Computed values

We ran GFN1-xTB (tight binding) on ordered Ge0.125Si0.875 (space group R3, no. 146) (+1.6% biaxial strain in the (0001) plane) and found that its computed band gap is 0.00 eV. When GeSiO4 (space group P2) (-1.5% uniaxial strain along [001], other dimensions held) is calculated with rigid-ion Morse (force field), the E(ε) − E(0) is 0.635 meV atom⁻¹ and the σ_uniaxial (tensile > 0) is -0.942 GPa.